First-principles data

formula; space group; theory; electronic specific heat coefficient γ [mJ/(mol K²)]
Nb2Ge; I4/mcm; PBEsol with the coupling to phonons; 8.21
Zr3Al2; P42/mnm; PBEsol with the coupling to phonons; 27.78
Sc6O5N; P-3m1; PBEsol with the coupling to phonons; 16.07
hexagonal tantalum diboride; -; PBEsol with the coupling to phonons; 4.20
HoS; Fm-3m; PBEsol with the coupling to phonons; 3.18
Zr4Nb4Ni; C2/m; PBEsol with the coupling to phonons; 63.88
RaThHg2Pb2; P-6m2; PBEsol with the coupling to phonons; 2.15
Ba3SrSi8; P-3m1; PBEsol with the coupling to phonons; 11.73
Sc3ZrNb2N6; Cmcm; PBEsol with the coupling to phonons; 12.19
ZrMoGe; Cmce; PBEsol with the coupling to phonons; 6.26
La2Y; P63/mmc; PBEsol with the coupling to phonons; 31.16
AlTi4N5; I4/mmm; PBEsol with the coupling to phonons; 17.37
In2SbTe4; R-3m; PBEsol with the coupling to phonons; 6.41
V3CoBe3B2; P-62m; PBEsol with the coupling to phonons; 18.47
Ti6NbCN6; R3m; PBEsol with the coupling to phonons; 23.48